DFT results

AcOCl [P4/nmm], H(i) defect by the study of a defect (r²SCAN+rVV10, against HSE06's band edges) -> E_f(defect) at E_F = (E_V + E_C)/2 for the most favorable chemical potentials 1.18 eV
HgCd2Se3 [Cc], Li(Cd) defect by the study of a defect (r²SCAN+rVV10, against HSE06's band edges) -> E_f(defect) at E_F = (E_V + E_C)/2 for the most favorable chemical potentials 0.43 eV, mid-gap defect formation energy minimised over sites and allowed chemical potentials 0.43 eV
β-MgMoO4, Mo(Mg) defect by the study of a defect (r²SCAN, against HSE06's band edges) -> E_f(defect) at E_F = (E_V + E_C)/2 for the most favorable chemical potentials 0.49 eV
MoS2 [P63/mmc], Sn on S's site by the study of a defect (r²SCAN+rVV10, against HSE06's band edges) -> E_f(defect) at E_F = (E_V + E_C)/2 for the most favorable chemical potentials 1.64 eV
Y4C7 [P21/c], interstitial Zn by the study of a defect (r²SCAN, against HSE06's band edges) -> E_f(defect) at E_F = (E_V + E_C)/2 for the most favorable chemical potentials 1.85 eV, formation energy of the interstitial with the Fermi level at midgap, referenced to the pure element 1.67 eV
M-type LuTaO4 [C2/c], Ta(i) defect by the study of a defect (r²SCAN, against HSE06's band edges) -> E_f(defect) at E_F = (E_V + E_C)/2 for the most favorable chemical potentials 1.80 eV, formation energy of the interstitial with the Fermi level at midgap, referenced to the pure element 1.80 eV
Ba2InNbO6 [Fm-3m], H(i) defect by the study of a defect (r²SCAN, against HSE06's band edges) -> E_f(defect) at E_F = (E_V + E_C)/2 for the most favorable chemical potentials 1.03 eV
ordered MgSnAs0.5P1.5 [C2], Fe(Sn) defect by the study of a defect (r²SCAN+rVV10, against HSE06's band edges) -> E_f(defect) at E_F = (E_V + E_C)/2 for the most favorable chemical potentials 2.43 eV, mid-gap defect formation energy minimised over sites and allowed chemical potentials 2.43 eV